DFT results

1. triclinic OsHBr4Cl2 (P-1): HSE06+D3 maximum atom-resolved spin moment 2.047 μ_B, mixing enthalpy with respect to C2/m OsHBr6 and C2/m OsHCl6 1.428 meV atom⁻¹
2. rhombohedral BaMoF6(11-20) surface (R-3m), 3.7 Å film: r²SCAN+D3(BJ)-ATM maximum atom-resolved spin moment 1.254 μ_B